Compound; System; Functional; Remark; Lowest stable q [e]
ferroelectric orthorhombic HfO₂; substitutional yttrium impurity at the hafnium site; HSE06 hybrid DFT; shallow levels aren't counted; -1